{"formula": "hexagonal Zn3Mg4(10-11)", "sg": "P6_3/m, hexagonal", "case": "d_slab = 7.7 Å", "xc": "PBEsol+D3(BJ)", "remark": "doubtful: it includes the strain energy of another functional's geometry", "surface energy σ [J/m^2]": 1.2}
{"formula": "tetragonal AgPd4Ca5(110)", "sg": "P4/mmm, tetragonal", "case": "d_slab = 9.9 Å", "xc": "r2SCAN+SOC", "remark": "doubtful: it includes the strain energy of another functional's geometry", "surface energy σ [J/m^2]": 0.7}
{"formula": "tetragonal CdCsAs(100)", "sg": "P4/nmm, tetragonal", "case": "d_slab = 9.2 Å", "xc": "HISS", "remark": "doubtful: it includes the strain energy of another functional's geometry", "surface energy σ [J/m^2]": 0.4}
{"formula": "tetragonal Fe4TaHf5(101)", "sg": "P4/mmm, tetragonal", "case": "d_slab = 9.2 Å", "xc": "optB88-vdW", "remark": "doubtful: it includes the strain energy of another functional's geometry", "surface energy σ [J/m^2]": 2.9}
{"formula": "orthorhombic GaAgSr2(010)", "sg": "Amm2, orthorhombic", "case": "d_slab = 9.1 Å", "xc": "HISS", "remark": "doubtful: it includes the strain energy of another functional's geometry", "surface energy σ [J/m^2]": 0.6}
{"formula": "perovskite GaLuO3(100)", "case": "d_slab = 8.3 Å", "xc": "r2SCAN+D4", "surface energy σ [J/m^2]": 1.7}
{"formula": "Rh2Au3Zn4", "sg": "P-3m1", "case": "(11-20) surface, 8.6 Å film", "xc": "r2SCAN+SOC", "remark": "doubtful: it includes the strain energy of another functional's geometry", "surface energy σ [J/m^2]": 1.4}
{"formula": "CePdSb", "sg": "P63/mmc", "case": "(11-20) surface, 9.1 Å film", "xc": "GGA-PBEsol", "surface energy σ [J/m^2]": 1.2}
{"formula": "rhombohedral ZrLa2CaO6(11-20)", "sg": "R-3, rhombohedral", "case": "d_slab = 6.0 Å", "xc": "GGA-PBEsol", "remark": "doubtful: this method may have relaxed the cell to another structure than the given one", "surface energy σ [J/m^2]": 0.9}
{"formula": "monoclinic Ga4AgCa(110)", "sg": "C2/m, monoclinic", "case": "d_slab = 15.3 Å", "xc": "PET-OMAD-S (machine-learned potential)", "surface energy σ [J/m^2]": 0.7}
{"formula": "orthorhombic NiSrO3(001)", "sg": "Pnma, orthorhombic", "case": "d_slab = 5.3 Å", "xc": "r²SCAN", "surface energy σ [J/m^2]": 0.9}
{"formula": "hexagonal Al3PdIr2Zr3(10-10)", "sg": "P-62m, hexagonal", "case": "d_slab = 12.3 Å", "xc": "optB88-vdW", "remark": "doubtful: it includes the strain energy of another functional's geometry", "surface energy σ [J/m^2]": 2.3}